First-principles data

monoclinic InGe$_2$ (space group C2/m, No. 12) by LDA → mean atomic volume 20.4 Å³/atom
trigonal B$_3$N$_2$As (space group P3m1, No. 156) by HSE06 → density of states within about 0.2 eV of the Fermi energy 0.055 states/eV per atom
orthorhombic Cs$_2$KRbSeS (space group I2$_1$2$_1$2$_1$, No. 24) by LDA → enthalpy of formation -1.10 eV per atom
monoclinic Sr$_2$Hf$_3$S$_8$ (space group C2/m, No. 12), at 6 GPa by PBEsol → mean atomic volume 22.6 Å³/atom
trigonal BaCa$_2$SrNb$_2$O$_9$ (space group P-3m1, No. 164) by HSE06 → mean atomic volume 15.6 Å³/atom
cubic TaNbWMo (space group F-43m, No. 216) by PBEsol → bulk elastic modulus 248 GPa
rhombohedral Pb$_3$Cd$_2$S$_5$ (space group R-3m, No. 166) by PET-OMAD-S (machine-learned potential) → enthalpy of formation -0.54 eV per atom
orthorhombic CsH$_2$SI (space group Pmma, No. 51) by r²SCAN → density ρ 2.766 g/cm^3, ⟨d$_{NN}$⟩ 2.111 angstrom, unit-cell parameter a 10.65 angstrom, lattice constant b 5.568 angstrom, c 5.948 angstrom, average distance from the Cs site to its 10 nearest neighbors 3.778 angstrom
Zn2ZrTiO6 (space group R3) by PBE0+SOC → bulk elastic modulus 200 GPa
cubic IrGe$_2$ (space group Fm-3m, No. 225) by PBEsol → orientationally averaged unscreened plasma frequency 6.224 eV, bulk resistivity × MFP, directional mean 10.83 10⁻¹⁶ Ω m², VRH Poisson's ratio 0.423, polycrystalline longitudinal sound velocity 4.194 km s⁻¹, isotropic aggregate V$_S$ 1.535 km s⁻¹, Debye temperature from elastic wave velocities 201.1 K
hexagonal La$_2$PdCuGe$_2$ (space group P-6m2, No. 187), +0.8% uniaxial strain along [1-100] by PBEsol → density of states within about 0.2 eV of the Fermi energy 0.678 states/eV per atom, strain-induced change in total energy 0.493 meV/atom, uniaxial tensile stress (negative in compression) 0.790 GPa
ZnAl4P4S (space group R3m) by HSE06 → mean atomic volume 20.4 Å³/atom
tetragonal SrHfO3 (space group I4/mcm), +1.5% biaxial strain in the (110) plane, other dimensions held by r²SCAN (remark: without LO-TO splitting) → highest optical phonon frequency at Γ 799 cm^-1
WMo2S5Se (space group P3m1) by HSE06+D3(BJ) → computed E$_g$^dir 1.769 eV, reciprocal of the direction-averaged inverse hole effective mass 0.674 m_e
rhombohedral Pb$_2$Zn$_3$S$_2$Se$_3$ (space group R3m, No. 160) by HSE06 → computed bandgap 1.31 eV
rock-salt BaO (space group Fm-3m), -1% biaxial strain in the (001) plane by DD-r2SCANH → computed E$_g$^dir 4.078 eV; vs expt.: unstrained BaO (NaCl type, Fm-3m): smallest direct gap 3.98 eV (single crystal, 2 K, direct gap at X point)
monoclinic AcLaTl$_2$S$_4$ (space group P2/m, No. 10) by HSE12s → bulk elastic modulus 41 GPa
orthorhombic PbCd$_2$S$_3$ (space group Imm2, No. 44), +4.5% uniaxial strain along [001] by mBJ → computed E$_g$^dir 2.850 eV
VRh3 (space group Pm-3m) by vdW-DF3-opt2 → density of states within about 0.2 eV of the Fermi energy 0.602 states/eV per atom, mean Fermi velocity ⟨v$_F$⟩ 4.821 10⁵ m/s
tetragonal CaRhSi (space group P4/nmm, No. 129) by HSE06 → enthalpy of formation -0.95 eV per atom
RbMgTlF4 (space group I4mm), +2.4% biaxial strain in the (001) plane, other dimensions held by r²SCAN (remark: without LO-TO splitting) → highest optical phonon frequency at Γ 463 cm^-1
monoclinic Na$_2$H$_2$ClF$_3$ (space group Pm, No. 6), +3% biaxial strain in the (001) plane by MACE-MPA-0 (machine-learned potential) → lowest q = 0 optical phonon frequency ν$_{opt}$ (minus sign if imaginary) 53.89 cm^-1
trigonal RbGeAs (space group P3m1, No. 156) by PET-OMat-S (machine-learned potential) → Voigt–Reuss–Hill shear modulus 16.11 GPa, polycrystalline Young's modulus (Hill) 40.90 GPa, elastic stiffness constant C$_{11}$ 56.08 GPa, elastic stiffness constant C$_{12}$ 18.07 GPa, elastic stiffness constant C$_{13}$ 16.94 GPa, elastic stiffness constant C$_{33}$ 49.99 GPa
rhombohedral InGaN$_2$ (space group R3m, No. 160), +1% biaxial strain in the (0001) plane by GFN1-xTB (tight binding) → strain-induced change in total energy 1.535 meV/atom, average in-plane stress (σ$_{xx}$ + σ$_{yy}$)/2 (tensile > 0) 1.594 GPa
tetragonal Ti$_2$AuAg$_3$ (space group P4mm, No. 99), on the lattice of Sc2AuAg3 by r2SCAN+rVV10 → magnetic moment 0.24 Bohr magnetons per atom
SrNiAlGe2 (space group I4mm) by PBEsol → mean atomic volume 18.7 Å³/atom
monoclinic indium monoselenide (space group C2/m, No. 12) by HSE06+D3(BJ) → computed bandgap 1.30 eV; vs expt.: InSe (hexagonal): band gap 1.32 eV (30 K)
rhombohedral Sn$_6$Si$_3$Ge (space group R3m, No. 160) by HSE06 → mean atomic volume 28.9 Å³/atom
tetragonal Li$_2$MgHgAs$_2$ (space group P-4m2, No. 115) by PET-OMAD-S (machine-learned potential) → bulk elastic modulus 51 GPa
tetragonal Ta$_2$InAl (space group I-4m2, No. 119) by mBEEF → mean atomic volume 17.6 Å³/atom
L21 NbRu$_2$Al, +0.5% biaxial strain in the (001) plane by PBEsol → density of states within about 0.2 eV of the Fermi energy 0.081 states/eV per atom, strain-induced change in total energy 1.033 meV/atom, average in-plane stress (σ$_{xx}$ + σ$_{yy}$)/2 (tensile > 0) 2.312 GPa
orthorhombic Rb$_3$AgI$_2$ (space group Immm, No. 71) by PBEsol → static dielectric constant ε$_0$ 6.1